Calculated properties

KCuFe2Cl8 (P-3); r²SCAN+U+rVV10 shifted to the HSE06 gap; calculated energy difference ΔE (absorption onset minus band gap) 0.01 eV; photon energy at which the direct absorption coefficient reaches 10 μm⁻¹ 1.95 eV; direct absorption coefficient at 589 nm 30 per μm; maximum theoretical PV efficiency for a 0.5-micrometer-thick absorber (direct absorption only) 20.7 %
GdCu2ScO2Se2 (P4mm); r²SCAN shifted to the HSE06 gap; calculated energy difference ΔE (absorption onset minus band gap) 0.32 eV; photon energy at which the direct absorption coefficient reaches 10 μm⁻¹ 2.89 eV; direct absorption coefficient at 589 nm 0.00 per μm; maximum theoretical PV efficiency for a 0.5-micrometer-thick absorber (direct absorption only) 11.8 %
ordered GaTeI0.5Cl0.5 (Cm, no. 8); r²SCAN+rVV10 shifted to the HSE06 gap; calculated energy difference ΔE (absorption onset minus band gap) 0.53 eV; photon energy at which the direct absorption coefficient reaches 10 μm⁻¹ 3.26 eV; direct absorption coefficient at 589 nm 0.97 per μm; maximum theoretical PV efficiency for a 0.5-micrometer-thick absorber (direct absorption only) 14.5 %
W2CrCuO8 (C2/c, no. 15); r²SCAN+U shifted to the HSE06 gap; calculated energy difference ΔE (absorption onset minus band gap) 0.12 eV; photon energy at which the direct absorption coefficient reaches 10 μm⁻¹ 1.89 eV; direct absorption coefficient at 589 nm 15 per μm; maximum theoretical PV efficiency for a 0.5-micrometer-thick absorber (direct absorption only) 25.5 %